DFT results

According to r2SCAN with HSE06 band edges + a polaron self-interaction correction, substitutional erbium on the lithium site in trigonal lithium niobate (growth conditions chosen to minimise the dopant's formation energy, chemical potentials of -4.85 eV (Er) and -1.75 eV (Li) referenced to the elements) (remark: the guest's 4f shell is frozen; not checked against measurements) has a ΔE_f(q = +1) with the Fermi energy at the VBM of -2.23 eV.

At the HSE06 level, substitutional nickel on the silicon site in tetragonal ordered Ge0.25Si0.75 in P-4m2, #115 (ordered alloy, host site 1c (4 × Si, ⟨d⟩ = 2.36 Å), μ_i = μ_i(pure element)) (remark: a hybrid suits this metal reservoir poorly; not checked against measurements) shows a ΔE_f(q = +1) with the Fermi energy at the VBM of 1.92 eV.

At the r2SCAN+rVV10 with HSE06 band edges level, substitutional tellurium on the arsenic site in cubic ordered AlSb0.75As0.25 in P-43m, #215 (chemically ordered alloy, growth conditions giving the lowest formation energy, Δμ(Te) = -0.88 eV, Δμ(As) = -1.22 eV with respect to elemental Te and As) (remark: not checked against measurements) shows a ΔE_f(q = +1) with the Fermi energy at the VBM of -0.77 eV and a defect formation energy at mid-gap of -0.06 eV.

At the HSE06 level, substitutional barium on the hafnium site in 1T-hafnium disulfide in P-3m1, #164 (chemical potentials referenced to the elemental phases) (remark: a lower state may be missing; a hybrid suits this metal reservoir poorly; not checked against measurements) shows a ΔE_f(q = -2) with the Fermi energy at the VBM of 6.16 eV.